Task: estimate the HSE06 (relaxed in HSE06) + transition-state theory with r²SCAN prefactors result for H at an interstitial site in amorphous InGaZnO4 formed by cooling at 270 K/ps (168-atom sample no. 7) (remark: a learned potential made the glass; the activation energy is too high, to judge by measurements).
Answer: activation energy of the defect's diffusivity (charge +1, 100 to 400 °C) 1.29 eV and log10 of the diffusivity's Arrhenius prefactor in cm²/s (charge +1, 100 to 400 °C) -0.5